Simulation summary

Calculations on TiBr4 on the bare cobalt (0001) surface (adsorbed as the whole molecule, 1.19 per square nanometre) with vdW-DF2 (remark: the same calculation in r2SCAN+rVV10 missed its lab check) yield an adsorption energy, negative when adsorption is favourable of -1.43 eV.
With r2SCAN+rVV10, we obtain for PH3 adsorbed on bare bixbyite In2O3(111) (coverage 0.56 per nm², intact) (remark: not checked against measurements; electrons probably enter the slab's conduction band, so it's sensitive to the cell and method; a lower structure may have been missed; a bond of the surface opens) an adsorption energy, negative when adsorption is favourable of -0.90 eV.